Task: estimate the PBE result for ZnSnN2 (space group Pm).
Answer: energy relative to the Pna21 order 89.71 meV/atom